First-principles data

Ca₂O₆ScTa (P4/mmm); LDA; hole mass (harmonic mean over directions) 0.701 m_e
ordered Cd₀.₅Zn₀.₅SnO₃ (R3), under +2.4% shear between [0001] and [11-20]; PBE; computed band gap 1.07 eV
TaNb4N5 (P-6m2); PBEsol; formation energy -1.37 eV/atom
BaPSe₃ (P2₁/c), cell parameters taken from BaPS₃; HSE06@PBE; computed smallest direct gap 2.968 eV
Al₂As₄BGa (Cm), under uniaxial strain of +2.4% in the [100] direction, other dimensions fixed; GFN1-xTB (tight binding); energy relative to the unstrained cell 4.687 meV/atom; uniaxial stress, positive in tension 3.071 GPa
GaS, two-dimensional (2D) nanosheet; r2SCAN; hole mass (harmonic mean over directions) 3.308 m_e; mean in-plane Young's modulus of the sheet 91.51 N/m
LaLuO₈Ta₂ (C2), (001) in-plane biaxial strain of -1%; PET-OMat-S+D3(BJ) (machine-learned potential); volume 12.6 Å³/atom
MoPtTe₄ (P-6m2); rVV10 (remark: without LO-TO splitting); highest zone-center phonon 253 cm-1
ordered K₀.₅Rb₀.₅YCdAs₂ (Cm), (001) in-plane biaxial strain of +1.5%; PBEsol (remark: doubtful); electron effective mass 0.34 m_e
HfSSe, two-dimensional (2D) nanosheet, uniaxial Δa/a0 = +1.6%, with a the shortest lattice vector; SCAN; computed smallest direct gap 1.179 eV
ordered W₀.₅Mo₀.₅ (Cmmm); MACE-MPA-0 (machine-learned potential); volume 15.9 Å³/atom
CdHgS₃Zn (P3m1); PBE+D3(BJ); formation energy -0.57 eV/atom
ordered W₀.₅Mo₀.₅Se₀.₇₅Te₁.₂₅ (Pm); PBE+D3(BJ); density of states within about 0.4 eV of the Fermi level 0.305 states/eV per atom
ordered Hf₀.₅Zr₀.₅SiO₄ (I-4m2); PBE; hole mass (harmonic mean over directions) 2.292 m_e
HfO₄V (I-4m2); PET-OMat-S (machine-learned potential); volume 12.8 Å³/atom
AlN₆Sc₅ (C2/m), -0.5% [100] uniaxial strain; PBE; lattice constant a 16.23 Å; lattice constant b 3.146 Å; lattice constant c 5.464 Å; density 4.231 g/cm³; mean distance to the nearest neighbour 2.198 Å; shortest distance from N to its first shell of neighbours 2.145 Å